Calculated properties

Q: What does r2SCAN+rVV10 give for FeNb4S8 (C2/m)?
A: The mean atoms-in-molecules (AIM) charge on Fe is 1.06 e, the mean atoms-in-molecules (AIM) charge on Nb is 1.61 e and the mean atoms-in-molecules (AIM) charge on S is -0.94 e.